Simulation summary

* reaction Ti(CH3)2Cp2* → Ti(cyclo[CCHCHCHCH])(CH3)2(Cp)* + H* on Al-terminated Al3Ti(110): r²SCAN+rVV10//rev-vdW-DF2 (remark: the same calculation in rev-vdW-DF2 missed its lab check; it probably has a faster way to split) activation energy (Ea) relative to the adsorbed reactant state 1.27 eV, transition-state energy referenced to the vapour-phase reactant 0.59 eV
* ligand-loss step Co(cyclo[CCHCHCHCH])(ad) → cyclo[CCHCHCHCH](ad) + Co(ad) on the Al/Co-terminated (110) facet of CoAl: rev-vdW-DF2 (remark: this method missed its lab check; the saddle has no imaginary mode on a rigid slab) activation energy (Ea) relative to the adsorbed reactant state 0.78 eV
* surface reaction CH3NHC* → CH2NHC* + H* on the Ni-terminated δ-Ni2Si(100) surface (axes b < a < c): r²SCAN+rVV10//rev-vdW-DF2 (remark: the same calculation in rev-vdW-DF2 missed its lab check) activation energy (Ea) relative to the adsorbed reactant state 1.16 eV
* MoO2Cl2* → MoOCl2* + O* on Mo(110) precovered with 5.3 H/nm², 1.12 nm² cell: r²SCAN+rVV10//rev-vdW-DF2 (remark: the same calculation in rev-vdW-DF2 missed its lab check on clean surfaces' barriers; it may split as it lands) activation energy (Ea) relative to the adsorbed reactant state 0.31 eV
* CHCHCC(C)O(ads) → CCHCC(C)O(ads) + H(ads) on the Ir(211) surface: rev-vdW-DF2 (remark: this method missed its lab check) activation energy (Ea) relative to the adsorbed reactant state 0.85 eV
* reaction Ru(EtCp)2* → Ru(EtCp)* + (EtCp)* on Ru(0001) precovered with 7.5 O per nm², 1.59 nm² cell: optB88-vdW//rev-vdW-DF2 (remark: the same calculation in rev-vdW-DF2 missed its lab check on clean surfaces' barriers; DFT didn't follow the whole path) activation energy (Ea) relative to the adsorbed reactant state 1.59 eV, transition-state energy referenced to the vapour-phase reactant 0.18 eV
* cyclo[CCCCHCH](a) → CCHCHCC(a) step on an IrAl(110) slab with mixed Al–Ir termination: optB88-vdW//rev-vdW-DF2 (remark: the same calculation in rev-vdW-DF2 missed its lab check) activation energy (Ea) relative to the adsorbed reactant state 0.80 eV
* surface reaction N2H4(ads) → 2 NH2(ads) on Rh(111) with 1.9 preadsorbed acetylacetonate ligands per nm², 1.57 nm² cell, acac: acetylacetonate: RPBE//rev-vdW-DF2 activation energy (Ea) relative to the adsorbed reactant state 0.72 eV, Ea of the reverse step, with the products adsorbed apart as the reference 1.68 eV
* the reaction cyclo[CH(SiH2)CHCHCHCH]* → cyclo[CH(SiH)CHCHCHCH]* + H* on Sc/Si-terminated ScSi(010) (axes c < a < b): rev-vdW-DF2 (remark: this method missed its lab check; the program warned about an electronic state) activation energy (Ea) relative to the adsorbed reactant state 0.67 eV
* the reaction CH3CCHC* → CH2CCHC* + H* on Ni(111): optB88-vdW//rev-vdW-DF2 (remark: the same calculation in rev-vdW-DF2 missed its lab check) activation energy (Ea) relative to the adsorbed reactant state 0.53 eV
* I transfer from adsorbed SiFI2 to the Si/Ti-terminated C54-TiSi2(131) surface (unit cell with a < b < c) to give SiFI* and I*: optB88-vdW//rev-vdW-DF2 (remark: the same calculation in rev-vdW-DF2 missed its lab check; the barrier may be far too high, as the path may not begin at the reactant's lowest pose) activation energy (Ea) relative to the adsorbed reactant state 0.26 eV
* the reaction CH2C(O)CHC(O)CHO* → CH2C(O)CHC(O)CO* + H* on Cu(111): RPBE//rev-vdW-DF2 activation energy (Ea) relative to the adsorbed reactant state 0.76 eV